Crystal; System; Method; Remark; Result
a-SiO₂ with OH coverage of 4.1 nm⁻²; "C atom (bonded to 3 H and O; one of 4 alike) of intact adsorbed Ti(OMe)4, coverage 0.69 per nm²"; HSE06 ΔSCF on r2SCAN+rVV10 geometries; "not checked against measurements; one small patch, and a learned potential made the glass; the surface is metastable, as it has a lower form"; core-level C 1s binding-energy shift (relative to C bonded to 3 H and O in gaseous Ti(OMe)4) 0.18 eV
Ru(0001) with a quarter monolayer of atomic oxygen adsorbed at hcp hollows in a (2×2) arrangement; "C atom (in C9H9O3Ru; bonded to 2 H and C, and to Ru of the surface) of the adsorbed product of the step Ru(dmbd)(CO)3 → C9H9O3Ru* + H* (Ru(dmbd)(CO)3 dissociates at a C-H bond of one of the diene's methyls; dmbd = 2,3-dimethylbutadiene), coverage 0.99 per nm²"; PBEsol ΔSCF on r2SCAN+rVV10 geometries; "not checked against measurements; the product may have lower forms"; core-level C 1s binding-energy shift (relative to C bonded to 2 H, C and Ru in gaseous Ru(dmbd)(CO)3, after adding the adsorbate-free surface's work function) -1.39 eV